| compound | symmetry | theory | result |
|---|---|---|---|
| Sn2In3RhLa3 | P-62m | PET-OMat-S (machine-learned potential) | G_VRH 31.74 GPa; Hill Young's modulus EH 80.98 GPa; single-crystal elastic constant C11 89.30 GPa; single-crystal elastic constant C12 43.44 GPa; single-crystal elastic constant C13 42.56 GPa; single-crystal elastic constant C33 107.3 GPa |
| In2TlRbCl4 | P2/m | DFT (r2SCAN) | G_VRH 6.09 GPa; Hill Young's modulus EH 16.66 GPa; largest normal-mode wavenumber at the simulation cell's Brillouin-zone center 149.2 cm⁻¹; isotropic Poisson ratio (VRH) 0.367; vL (polycrystal) 2.661 km/s; polycrystalline transverse sound velocity 1.222 km/s |
| Ba5Au2O8 | I4/mmm | SevenNet-l3i5+D3(BJ) (machine-learned potential) | G_VRH 33.84 GPa; Hill Young's modulus EH 88.98 GPa; single-crystal elastic constant C11 123.0 GPa; single-crystal elastic constant C12 89.70 GPa; single-crystal elastic constant C13 37.50 GPa; single-crystal elastic constant C33 147.2 GPa |
| YbScBi4O8I2 | I4/mmm | MACE-MPA-0 (machine-learned potential) | G_VRH 28.47 GPa; Hill Young's modulus EH 74.58 GPa; largest normal-mode wavenumber at the simulation cell's Brillouin-zone center 551.9 cm⁻¹; enthalpy of mixing ΔH_mix from the P4/mmm end members YbBi2O4I and ScBi2O4I -24.05 meV/atom; isotropic Poisson ratio (VRH) 0.310; vL (polycrystal) 3.583 km/s |
| Rh2Mg | Fd-3m | MACE-MPA-0 (machine-learned potential) | G_VRH 50.23 GPa; Hill Young's modulus EH 133.8 GPa; single-crystal elastic constant C11 180.4 GPa; single-crystal elastic constant C12 108.8 GPa; single-crystal elastic constant C44 63.03 GPa; isotropic Poisson ratio (VRH) 0.332 |
| Cd2SrK2O4 | C2/m | MACE-MPA-0 (machine-learned potential) | G_VRH 23.71 GPa; Hill Young's modulus EH 60.09 GPa; isotropic Poisson ratio (VRH) 0.267; vL (polycrystal) 4.202 km/s; polycrystalline transverse sound velocity 2.369 km/s; Debye temperature derived from elastic moduli 289.8 K |
| K4Ag2SbBi | Amm2 | SevenNet-l3i5 (machine-learned potential) | G_VRH 6.90 GPa; Hill Young's modulus EH 18.04 GPa; largest normal-mode wavenumber at the simulation cell's Brillouin-zone center 181.8 cm⁻¹; isotropic Poisson ratio (VRH) 0.307; vL (polycrystal) 2.479 km/s; polycrystalline transverse sound velocity 1.309 km/s |
| WNb2HfN4 | P-6m2 | PET-OMat-S (machine-learned potential) | G_VRH 160.6 GPa; Hill Young's modulus EH 412.8 GPa; single-crystal elastic constant C11 530.2 GPa; single-crystal elastic constant C12 220.2 GPa; single-crystal elastic constant C13 208.4 GPa; single-crystal elastic constant C33 545.6 GPa |
| SnCa2Te3 | Immm | PET-OMat-S (machine-learned potential) | G_VRH 22.08 GPa; Hill Young's modulus EH 55.44 GPa; isotropic Poisson ratio (VRH) 0.255; vL (polycrystal) 3.716 km/s; polycrystalline transverse sound velocity 2.130 km/s; Debye temperature derived from elastic moduli 219.5 K |
| MnTlSbI6 | P312 | SevenNet-0 (machine-learned potential) | G_VRH 4.00 GPa; Hill Young's modulus EH 10.85 GPa; single-crystal elastic constant C11 22.38 GPa; single-crystal elastic constant C12 12.64 GPa; single-crystal elastic constant C13 9.19 GPa; single-crystal elastic constant C33 12.56 GPa |
| Cr2CaO6 | C2/m | PET-OMat-S (machine-learned potential) | G_VRH 27.74 GPa; Hill Young's modulus EH 68.98 GPa; isotropic Poisson ratio (VRH) 0.243; vL (polycrystal) 5.301 km/s; polycrystalline transverse sound velocity 3.088 km/s; Debye temperature derived from elastic moduli 411.5 K |
| Fe9Se4S4 | I4/mmm | SevenNet-l3i5 (machine-learned potential) | G_VRH 13.39 GPa; Hill Young's modulus EH 38.47 GPa; largest normal-mode wavenumber at the simulation cell's Brillouin-zone center 393.4 cm⁻¹; isotropic Poisson ratio (VRH) 0.436 |
| Fe2AsPSe2 | P21 | MACE-MPA-0 (machine-learned potential) | G_VRH 100.8 GPa; Hill Young's modulus EH 242.7 GPa; largest normal-mode wavenumber at the simulation cell's Brillouin-zone center 300.9 cm⁻¹; enthalpy of mixing ΔH_mix from the P21/c end members FePSe and FeAsSe 18.09 meV/atom; isotropic Poisson ratio (VRH) 0.203; vL (polycrystal) 6.268 km/s |
| InSrBa2 | I-4 | PET-OMat-S (machine-learned potential) | G_VRH 4.47 GPa; Hill Young's modulus EH 12.07 GPa; single-crystal elastic constant C11 16.27 GPa; single-crystal elastic constant C12 12.35 GPa; single-crystal elastic constant C13 11.18 GPa; single-crystal elastic constant C33 20.15 GPa |
| SnGaBa2As | P21/m | DFT-PBEsol | G_VRH 14.71 GPa; Hill Young's modulus EH 37.68 GPa; isotropic Poisson ratio (VRH) 0.281; vL (polycrystal) 3.050 km/s; polycrystalline transverse sound velocity 1.683 km/s; Debye temperature derived from elastic moduli 171.7 K |
| Mg2Cd3STe4 | Cm | DFT-PBEsol | G_VRH 13.70 GPa; Hill Young's modulus EH 37.03 GPa; isotropic Poisson ratio (VRH) 0.352; vL (polycrystal) 3.497 km/s; polycrystalline transverse sound velocity 1.672 km/s |
| Hf2SeTe3 | P-3m1 | MACE-MPA-0+D3(BJ) (machine-learned potential) | G_VRH 23.48 GPa; Hill Young's modulus EH 55.24 GPa; single-crystal elastic constant C11 85.42 GPa; single-crystal elastic constant C12 9.87 GPa; single-crystal elastic constant C13 10.62 GPa; single-crystal elastic constant C33 38.94 GPa |
| ZrTa8Nb2 | C2/m | PET-MAD-S 1.6 (machine-learned potential) | G_VRH 27.72 GPa; Hill Young's modulus EH 77.30 GPa; isotropic Poisson ratio (VRH) 0.394; vL (polycrystal) 3.368 km/s; polycrystalline transverse sound velocity 1.407 km/s; Debye temperature derived from elastic moduli 178.8 K |
| TiRu2Co2Rh3 | Pmm2 | PET-OMat-S (machine-learned potential) | G_VRH 94.94 GPa; Hill Young's modulus EH 247.4 GPa; largest normal-mode wavenumber at the simulation cell's Brillouin-zone center 251.6 cm⁻¹; enthalpy of mixing ΔH_mix from the Pmm2 end members Rh3Co4Ti and Rh3Ru4Ti 37.34 meV/atom; isotropic Poisson ratio (VRH) 0.303; vL (polycrystal) 5.671 km/s |
| ZnHg2S3 | Cmc21 | DFT-PBEsol | G_VRH 20.80 GPa; Hill Young's modulus EH 56.45 GPa; isotropic Poisson ratio (VRH) 0.357; vL (polycrystal) 3.719 km/s; polycrystalline transverse sound velocity 1.755 km/s |
| ordered Al0.75Ga0.25As | P-43m | DFT (LDA) | G_VRH 43.51 GPa; Hill Young's modulus EH 109.2 GPa; single-crystal elastic constant C11 114.1 GPa; single-crystal elastic constant C12 54.32 GPa; single-crystal elastic constant C44 55.98 GPa; isotropic Poisson ratio (VRH) 0.255 |
| Pt2SnS2Se4 | C2/m | rVV10 | G_VRH 26.21 GPa; Hill Young's modulus EH 65.77 GPa; isotropic Poisson ratio (VRH) 0.255 |
| AgCu3RbFr3 | Fmmm | PET-MAD-S 1.6 (machine-learned potential) | G_VRH 4.98 GPa; Hill Young's modulus EH 13.27 GPa; largest normal-mode wavenumber at the simulation cell's Brillouin-zone center 76.02 cm⁻¹; enthalpy of mixing ΔH_mix from the Pmmm end members Fr3RbAg4 and Fr3RbCu4 -0.994 meV/atom; isotropic Poisson ratio (VRH) 0.332; vL (polycrystal) 1.930 km/s |
| Fr3KBr2Cl2 | Cmmm | DFT (r2SCAN) | G_VRH 5.88 GPa; Hill Young's modulus EH 15.37 GPa; enthalpy of mixing ΔH_mix from the Cmmm end members Fr3KBr4 and Fr3KCl4 1.324 meV/atom; isotropic Poisson ratio (VRH) 0.308; vL (polycrystal) 2.209 km/s; polycrystalline transverse sound velocity 1.164 km/s |